According to r²SCAN+rVV10, monoclinic (P21/c) HfO2 with Al on 12.5% of the cation sites and F on 6.25% of the anion sites (stress-free, one quasi-random Hf28Al4O60F4 cell) has a mean static dielectric constant at fixed strain of 16.8, a lowest eigenvalue of the clamped static dielectric tensor of 14.1, an intermediate principal clamped static permittivity ε^S of 17.3 and a largest principal static dielectric constant at fixed strain of 19.0.